Computed values

Q: What does PBEsol give for antisite disorder in cobalt monosilicide (P2₁3, No. 198) (S = 0.90, where S = 1 is full order and S = 0 a random alloy, magnetic moments started ferromagnetic)?
A: The density ρ is 6.74 g cm⁻³ and the volumetric strain with respect to the ideal crystal with an equal number of sites (error bar of at least 0.5 percentage points) is 1.6 %.

Task: estimate the HSE06 ΔSCF on r2SCAN+rVV10 geometries result for a surface N atom (bonded to 2 Si, and to Si of the adsorbate; 0.2 Å below the adsorbate-free surface's top heavy atom) beside reacted SiHMe3 (split into C2H7Si (on N and Si) and CH3 (on Si)) on bare (0001) β-Si₃N₄ (adsorbate coverage of 0.67 per nm²) (remark: its lab check passed, but had no case like this; the surface is metastable, as it has a lower form; other products may be lower).
Answer: N 1s core ionization energy (relative to the vacuum level of the surface with no adsorbate, calibrated using one experimental peak) 403.46 eV and N 1s binding energy shift relative to the substrate peak 0.80 eV

Task: estimate the HSE06 result for an O vacancy near the interface of HfO2 on GaN(0001) (3.9 Å into the amorphous HfO2 from interface 2, the N face, (000-1), of GaN against HfO2, at a site bonded to 4 Hf) (remark: one site in one model; shallow levels aren't counted; the defect moves or rebonds away from this site; a lower structure may be missing).
Answer: thermodynamically stable charge state for all Fermi levels in the GaN gap 2 e

Q: What does PBEsol give for one Ta adatom on the Ir(111) surface biaxially compressed by 3% (remark: not checked against measurements)?
A: The surface migration energy by the hopping mechanism, easiest direction is 0.492 eV.